Simulation summary

HISS gives a (11-20)-oriented KNCO surface (R3m) (8.3 Å thin film) a theoretical smallest direct gap of 6.234 eV.
HISS predicts that the (100) surface of Y2RhSn (P21/m) (11.6 Å film) (remark: doubtful: it includes the strain energy of another functional's geometry) has a surface energy of 1.12 J/m².
PBEsol predicts that the (11-20) surface of MgHg2ZnS4 (R3m) (10.1 Å film) has a surface energy of 0.35 J/m².
r2SCAN gives a La-for-Sr substitution in SrCuP (P-6m2) (1/8 substitution) a density of states within about 0.4 eV of the Fermi level of 0.271 states/eV per atom.
HSE06 gives a (11-20)-oriented InCdTiCl6 surface (P312) (9.9 Å thin film) a net moment of 0.11 μB per atom.
HSE06 gives a neutral missing B atom in Sc2Ir5B2Si (P4/mbm) (supercell of 40 atoms) a density of states within about 0.4 eV of the Fermi level of 0.168 states/eV per atom.
LDA predicts that a 2D form of InBi2Te4 (R-3m) (1 layer thick) (remark: doubtful: it includes the strain energy of another functional's geometry) has an energy of formation of -0.16 eV per atom.
rVV10 predicts that a Sn-for-P substitution in PH4I (P4/nmm) (1/8 substitution) has a theoretical widest gap near the Fermi level of 3.397 eV and a theoretical gap between filled and empty levels of 0.000 eV.
TM predicts that W2Co3Pt4 (C2/m) has a net moment of 0.36 μB per atom.
r2SCAN predicts that a neutral Ge vacancy (site 2 of 11) in Ge11Si5 (P3m1) (48-atom cell, Si-rich) has a defect formation energy of 2.89 eV.
vdW-DF3-opt1 gives a (0001)-oriented SrCa8Bi6 surface (R-3) (14.5 Å thin film) an ionization potential of 3.59 eV.
PBEsol gives a neutral missing Mg atom in RbMg4P2As (P4/mmm) (supercell of 32 atoms) (remark: doubtful: the moment doesn't fit the electron count, so bands are partly filled on this k-mesh) a net spin moment of the cell of 0.688 μB and a largest spin moment on one atom of 0.142 μB.
PET-OMAD-S (machine-learned potential) gives Cs2TeCl4Br2 (I4/mmm) a lowest optical phonon at the zone centre (negative if imaginary) of 27.16 cm⁻¹.
HSE06 predicts that MgHgZn2Te4 (I-4) has an energy of formation of -0.63 eV per atom.
SevenNet-l3i5 (machine-learned potential) gives Al4ZrTi2O12 (R-3) a volume of 10.0 Å³ per atom.
HSE06 predicts that Heusler GdPd2In has a net moment of 1.83 μB per atom.